{"formula": "Ca₃O(CO₄)", "sg": "No. 62", "xc": "r²SCAN", "V/N [A^3/atom]": 11.2}
{"formula": "K₈H₃O", "sg": "No. 166", "xc": "r²SCAN+rVV10", "V/N [A^3/atom]": 34.6}